Calculated properties

We ran r²SCAN+rVV10 on radium copper plutonium selenide (Ra₂Cu₂PuSe₅) (C2/m) and found that its sizes of spin moments (with spin-orbit coupling, Pu) is 4.16 μB.
When rubidium calcium uranium oxide (Rb₃Ca₂UO₆) (C2/m) is calculated with r²SCAN+U, the sizes of spin moments (with spin-orbit coupling, U) is 0.84 μB and the net spin moment (with spin-orbit coupling) is 0.94 μB per formula unit.
When LaZnFeSnO₆ (Pc) is calculated with r²SCAN+U, the sizes of spin moments (with spin-orbit coupling, Fe) is 3.89 μB.
We ran r2SCAN on La₄InSn₃ intermetallic (Pmm2) and found that its sizes of spin moments (with spin-orbit coupling, La) is 0.14 μB.
We ran r²SCAN+rVV10 on NaHgOsO4 (Cmcm) and found that its sizes of spin moments (with spin-orbit coupling, Os) is 0.29 μB.
We ran r²SCAN+U+rVV10 on rubidium thallium chromium bromide (RbTl₂CrBr₆) (R3̄) and found that its sizes of spin moments (with spin-orbit coupling, Cr) is 2.90 μB and its net spin moment (with spin-orbit coupling) is 3.00 μB per formula unit.
We ran r²SCAN+U+rVV10 on Tl₂WOF₅ (I4mm) and found that its sizes of spin moments (with spin-orbit coupling, W) is 0.36 μB and its net spin moment (with spin-orbit coupling) is 0.98 μB per formula unit.
We ran r2SCAN on FeNi₄Pt₄ intermetallic (I4/mmm) and found that its sizes of spin moments (with spin-orbit coupling, Fe) is 3.35 μB, its sizes of spin moments (with spin-orbit coupling, Ni) is 0.91 μB, its sizes of spin moments (with spin-orbit coupling, Pt) is 0.36 μB and its net spin moment (with spin-orbit coupling) is 8.00 μB per formula unit.
When barium platinum americium oxide (Ba₂PtAmO₆) (C2/m) is calculated with r2SCAN, the sizes of spin moments (with spin-orbit coupling, Am) is 4.31 μB.
We ran r²SCAN+rVV10 on sodium thallium ruthenium chloride (NaTlRuCl₆) (C2) and found that its sizes of spin moments (with spin-orbit coupling, Ru) is 1.29 μB.
We ran r²SCAN+rVV10 on RuV2Te6 (C2/c) and found that its sizes of spin moments (with spin-orbit coupling, V) is 1.83 μB.
We ran r²SCAN+U on cesium lead molybdenum fluoride (CsPbMoF₆) (Imma) and found that its sizes of spin moments (with spin-orbit coupling, Mo) is 1.72 μB and its net spin moment (with spin-orbit coupling) is 3.00 μB per formula unit.
When potassium lithium neptunium bromide (KLiNpBr₆) (P3̄1c) is calculated with r²SCAN+U, the sizes of spin moments (with spin-orbit coupling, Np) is 2.84 μB and the net spin moment (with spin-orbit coupling) is 2.88 μB per formula unit.
We ran r2SCAN on TaVPd₄ intermetallic (Pmmm) and found that its sizes of spin moments (with spin-orbit coupling, V) is 1.71 μB.
When La₄Cd₃Tl intermetallic (R3̄m) is calculated with r2SCAN, the sizes of spin moments (with spin-orbit coupling, La) is 0.22 μB and the net spin moment (with spin-orbit coupling) is 2.06 μB per formula unit.
When Hf₃Co₇Ni₂ intermetallic (R3̄m) is calculated with r2SCAN, the sizes of spin moments (with spin-orbit coupling, Ni) is 0.20 μB and the net spin moment (with spin-orbit coupling) is 8.72 μB per formula unit.
We ran r²SCAN+rVV10 on rubidium protactinium neptunium selenide (Rb₂PaNpSe₄) (P2/m) and found that its sizes of spin moments (with spin-orbit coupling, Pa) is 1.21 μB and its sizes of spin moments (with spin-orbit coupling, Np) is 3.67 μB.
When potassium gallium plutonium bromide (K₂GaPuBr₆) (P2₁/c) is calculated with r²SCAN+U, the sizes of spin moments (with spin-orbit coupling, Pu) is 4.64 μB and the net spin moment (with spin-orbit coupling) is 4.85 μB per formula unit.
We ran r²SCAN+U on potassium indium neptunium iodide (KIn₂NpI₆) (R3) and found that its sizes of spin moments (with spin-orbit coupling, Np) is 3.74 μB and its net spin moment (with spin-orbit coupling) is 3.89 μB per formula unit.
We ran r2SCAN on HfMnNi6 (P63/mmc) and found that its sizes of spin moments (with spin-orbit coupling, Mn) is 3.65 μB, its sizes of spin moments (with spin-orbit coupling, Ni) is 0.39 μB and its net spin moment (with spin-orbit coupling) is 5.39 μB per formula unit.
We ran r²SCAN+U on francium molybdenum fluoride (Fr₂MoF₅) (P4/mmm) and found that its sizes of spin moments (with spin-orbit coupling, Mo) is 1.72 μB.
We ran r2SCAN on ScRh₂Bi intermetallic (Fm3̄m) and found that its sizes of spin moments (with spin-orbit coupling, Rh) is 0.30 μB and its net spin moment (with spin-orbit coupling) is 0.67 μB per formula unit.
We ran r2SCAN on PdPtSbO₆ (C2/c) and found that its sizes of spin moments (with spin-orbit coupling, Pd) is 0.58 μB.
We ran r2SCAN on YHfCo₂Zn intermetallic (Imm2) and found that its sizes of spin moments (with spin-orbit coupling, Co) is 0.94 μB.
When RaNiAtO6 (C2) is calculated with r²SCAN+U, the sizes of spin moments (with spin-orbit coupling, Ni) is 1.00 μB and the net spin moment (with spin-orbit coupling) is 1.00 μB per formula unit.
We ran r²SCAN+U on cesium thallium vanadium fluoride (CsTl₂V₃F₁₂) (R3̄m) and found that its sizes of spin moments (with spin-orbit coupling, V) is 1.52 μB and its net spin moment (with spin-orbit coupling) is 6.00 μB per formula unit.
When RbWBr6 (C2/c) is calculated with r²SCAN+U+rVV10, the sizes of spin moments (with spin-orbit coupling, W) is 0.75 μB and the net spin moment (with spin-orbit coupling) is 0.97 μB per formula unit.
When PuGa₃ intermetallic (P6₃/mmc) is calculated with r2SCAN, the sizes of spin moments (with spin-orbit coupling, Pu) is 4.76 μB.
We ran r2SCAN on tantalum cobalt arsenide (Ta₄CoAs) (I422) and found that its sizes of spin moments (with spin-orbit coupling, Co) is 0.45 μB.
When Sr2GdOsO6 (P21/c) is calculated with r2SCAN, the sizes of spin moments (with spin-orbit coupling, Gd) is 6.79 μB and the sizes of spin moments (with spin-orbit coupling, Os) is 1.33 μB.
When Mn₃Pt₇ intermetallic (C2/m) is calculated with r2SCAN, the sizes of spin moments (with spin-orbit coupling, Mn) is 4.05 μB.
We ran r2SCAN on CoIr₄Ga₃ intermetallic (I4/mmm) and found that its sizes of spin moments (with spin-orbit coupling, Co) is 2.01 μB and its net spin moment (with spin-orbit coupling) is 2.45 μB per formula unit.